Calculated properties

HfO$_2$ (Pca2$_1$), yttrium atom occupying a hafnium lattice site ($\mathrm{Y_{Hf}}$), charge +1, spin 1, about C1 symmetry, nucleus: O with 3 Hf at 2.06 to 2.30 Å and 1 O at 2.32 Å, 2.81 Å from the atom with the most spin by DD-PBE0 on HSE06 geometries (remark: a lower, rearranged state exists; the defect's images may have set the spin's place; the electron may be partly the host's own) → ¹⁷O Fermi contact term -21.1 MHz, A$_{dip}$(¹⁷O) (A∥ = A$_{iso}$ + 2A_dip) -29.4 MHz, ¹⁷O NQCC -6.10 MHz, Voronoi spin population of the atom 0.364 electrons
hafnon (HfSiO$_4$), silicon-nitrogen pair ($\mathrm{Si_{Hf}}$–$\mathrm{N_{O}}$), charge -2, spin 1/2, about C1 symmetry, nucleus: O with 1 Si at 1.60 Å and 1 Hf at 2.11 Å, 2.5 Å from the atom with the most spin by DD-PBE0 on HSE06 geometries → ¹⁷O Fermi contact term -71.2 MHz, A$_{dip}$(¹⁷O) (A∥ = A$_{iso}$ + 2A_dip) -5.48 MHz, ¹⁷O NQCC -2.48 MHz, Voronoi spin population of the atom 0.051 electrons
HfZrO4 (Pc), Al on Hf's site next to N on O's site, polar orthorhombic phase, Hf and Zr in alternate (001) planes, charge -1, spin 1/2, on the O site with 2 Hf and 1 Zr at a mean 2.11 Å, about C1 symmetry, nucleus: O with 2 Hf at 2.02 to 2.16 Å and 1 Zr at 2.16 Å, 2.69 Å from the atom with the most spin by PBEsol on HSE06 geometries (remark: this charge is never the stable one) → ¹⁷O Fermi contact term -12.8 MHz, A$_{dip}$(¹⁷O) (A∥ = A$_{iso}$ + 2A_dip) -9.32 MHz, ¹⁷O NQCC 1.34 MHz, Voronoi spin population of the atom 0.059 electrons
theta-Al2O3 (C2/m), vacancy of Al next to interstitial H, charge +1, spin 3/2, on the Al site with 4 O at a mean 1.77 Å, about Cs symmetry, nucleus: O with 2 Al at 1.91 Å, with the most spin by r2SCAN on HSE06 geometries (remark: in a test radical the isotropic part was over 25% off the all-electron value) → ¹⁷O Fermi contact term -34.2 MHz, A$_{dip}$(¹⁷O) (A∥ = A$_{iso}$ + 2A_dip) -42.9 MHz